Computed values

substitutional bismuth on an titanium site in a-TiN, mean over sites / PBEsol on r2SCAN geometries (remark: not checked against measurements; a learned potential made the glass; only 2 sites gave a value; sites were chosen for an easy hop of the host's atom) / vacancy exchange barrier with a neighboring Ti vacancy 0.26 eV
θ-Al2O3 (C2/m), interstitial Pd (Pd_i), in the lowest form on its migration path / HSE06 (remark: a rival form or path lies close; not checked against measurements) / minimum principal component of the elastic dipole tensor, charge state +2, Fermi level at the valence band maximum (positive for expansion) 2.3 eV / intermediate principal double-force moment of the defect (elastic dipole, positive = expansive), charge +2, Fermi level at the top of the valence band 20.3 eV / largest eigenvalue of the defect force-dipole tensor at charge +2, with the Fermi level at the valence band edge (positive when the defect expands the lattice) 35.0 eV